| compound | system | theory | remark | ¹⁷O NMR quadrupolar coupling parameter C_Q [MHz] |
|---|---|---|---|---|
| amorphous InGaZnO4 (cooled at 270 K/ps) | O atom (bonded to 2 In and 2 Zn; 2.66 Å from the defect) at interstitial H (charge -1; as a hydroxyl; nearest metals Zn at 2.6 Å, In at 2.7 Å, In at 2.7 Å, In at 2.7 Å and In at 2.9 Å) | LAK on r2SCAN geometries | such values missed their lab check; a learned potential made the glass; it may ionize in a larger cell; metals trap two of the electrons, and in HSE06 such forms are almost never as stable as charge +1 | -0.90 |